| Compound | Case | Method | Remark | Reaction energy (from the separated reactants to the adsorbed products) [eV] |
|---|---|---|---|---|
| bare amorphous HfO2 surface | reaction Ru(dmbd)(CO)3 → RuC9H10O3* (in which its C bonds to the surface's O; Ru(dmbd)(CO)3 = tricarbonyl(2,3-dimethylbutadiene)ruthenium), cell footprint 1.19 nm² | HSE06-D3(BJ)//r2SCAN+rVV10 | not checked against measurements; one patch of a glass that a learned potential made | -1.64 |